r2SCAN meta-GGA predicts that hexagonal La3HfSb5 (space group P6_3/mcm, hexagonal) has a theoretical energy band gap of 0.00 eV.
HSE06 hybrid DFT gives EuNbO4 (space group C2/c) a V/N of 12.7 Å^3/atom.